{"formula": "F at the Σ5 (310)[001] symmetric tilt grain boundary in fcc Rh", "case": "1.09 solute atoms per nm²", "xc": "RPBE", "remark": "the same calculation in r2SCAN missed its lab check", "segregation energy from its most stable site in bulk Rh (negative if bound) (most stable site) [eV]": -1.33}